First-principles data

β-AgI (P6_3mc) by HSEsol => ΔH_f -0.36 eV atom⁻¹; vs lab value: formation enthalpy -62 kJ/mol (hexagonal, 298 K)
Hf2TiCo4NiB2 (P4/mbm) by r²SCAN => ΔH_f -0.51 eV atom⁻¹